Computed values

According to DFT (r2SCAN), BP (space group F-43m) doped with 6.7×10²⁰ cm⁻³ Te occupying 1.56% of the P sublattice (periodic dopant array, charge state q = 0, cell fixed to the undoped r2SCAN lattice, local symmetry -43m) (remark: not checked against measurements) has an average Te nearest-neighbor distance of 2.173 Å, a Te off-centering distance of 0.00 Å and a mean radius R1 of the replaced atom's first coordination shell in the dopant-free host of 1.964 Å.
According to DFT (r2SCAN), Te-substituted Si₃Ge (P-4m2, 0.694% of Si atoms replaced, dopant density 2.5×10²⁰ cm⁻³) (ordered alloy, periodic neutral dopants, site beside 2 Si and 2 Ge, undoped r2SCAN lattice, site symmetry mm2) (remark: not checked against measurements; another form is close in energy, and other methods may prefer it) has an average Te nearest-neighbor distance of 2.685 Å, a min. NN distance of Te of 2.648 Å, a max. Te NN distance of 2.722 Å, a Te off-centering distance of 0.00 Å, a mean radius R1 of the replaced atom's first coordination shell in the dopant-free host of 2.379 Å and an average linear lattice strain if the cell were allowed to relax of 0.095 %.